## wurtzite AlN (P63mc), Sc on Al's site next to a vacancy of Al, charge -2, spin 1/2, about C1 symmetry, nucleus: Al with 4 N at 1.87 to 1.90 Å, 1.87 Å from the atom with the most spin, the higher in isotropic coupling's size of 2 such
r²SCAN on HSE06 geometries results
²⁷Al nuclear quadrupole coupling constant (NQCC): 3.70 MHz
spin density integrated over the atom's Voronoi cell: -0.001 electrons

## corundum (alumina), C_{O}–C_{O} complex, charge +1, spin 1/2, about C1 symmetry, nucleus: Al with 5 O at 1.86 to 1.98 Å and 1 C at 2.04 Å, 2.04 Å from the atom with the most spin
HSE06 hybrid DFT results
remark: the sign means little, as η is near 1
²⁷Al nuclear quadrupole coupling constant (NQCC): 3.62 MHz
η: 0.97